First-principles data

## NdGaGe2O7 in P21/c
HSE06 results
remark: 4f levels left out
computed minimum direct band gap: 5.12 eV